With HSE06+D3, we obtain for SiSe$_2$ (space group P$\bar{3}$m1) a computed bandgap energy of 1.13 eV. Experiment gives SiSe2 (phase not stated) a band gap of 2.4 eV.
With DFT-PBEsol, we obtain for PtZn$_8$ (space group I4/mmm) an atomic volume of 13.8 Å³/atom.